When Pd3CuAg2O6 (P2/m, monoclinic) (at the lattice parameters of Pd3Ag2AuO6) is calculated with SevenNet-0 (machine-learned potential) (remark: without LO-TO splitting), the highest-frequency Γ mode without LO–TO splitting is 464 cm-1. We ran PET-OMAD-S (machine-learned potential) on ordered LiMg0.5Hg0.5Bi (P-4m2, tetragonal) (remark: without LO-TO splitting) and found that its highest-frequency Γ mode without LO–TO splitting is 280 cm-1. When diplatinum silicide (Immm, orthorhombic) (at the lattice parameters of Cu2Si) is calculated with DFT (PBEsol) (remark: without LO-TO splitting), the highest-frequency Γ mode without LO–TO splitting is 366 cm-1. When AgInAt4 (I-4, tetragonal) (under biaxial strain of +0.8% in the (001) plane) is calculated with r2SCAN meta-GGA (remark: without LO-TO splitting), the highest-frequency Γ mode without LO–TO splitting is 153 cm-1. When FrLuO2 (P63/mmc, hexagonal) is calculated with r²SCAN+D3(BJ) (remark: without LO-TO splitting), the highest-frequency Γ mode without LO–TO splitting is 477 cm-1. When Zn6S2TeSe3 (P1, triclinic) (-1.5% uniaxial strain parallel to [001]) is calculated with DFT (PBEsol) (remark: without LO-TO splitting), the highest-frequency Γ mode without LO–TO splitting is 313 cm-1. We ran HSE06 hybrid DFT on In2Ga2N3Sb (Amm2, orthorhombic) (remark: without LO-TO splitting) and found that its highest-frequency Γ mode without LO–TO splitting is 549 cm-1. When beta-molybdenum monoboride (under biaxial strain of +2.4% in the (100) plane) is calculated with HSEsol (remark: without LO-TO splitting), the highest-frequency Γ mode without LO–TO splitting is 654 cm-1. We ran r²SCAN+D3(BJ) on Sn2NbTe2 (I4/mmm, tetragonal) (remark: without LO-TO splitting) and found that its highest-frequency Γ mode without LO–TO splitting is 174 cm-1. When RbCa2Cl5 (Immm, orthorhombic) (+3.6% shear deformation between [010] and [100]) is calculated with DFT (PBEsol) (remark: without LO-TO splitting), the highest-frequency Γ mode without LO–TO splitting is 253 cm-1. When Ag3CoAl4 (P4/mmm, tetragonal) is calculated with MACE-MPA-0 (machine-learned potential) (remark: without LO-TO splitting), the highest-frequency Γ mode without LO–TO splitting is 335 cm-1. We ran r2SCAN meta-GGA on Pb2TiNbO6 (P4/mmm, tetragonal) (under biaxial strain of -1% in the (001) plane) (remark: without LO-TO splitting) and found that its highest-frequency Γ mode without LO–TO splitting is 597 cm-1.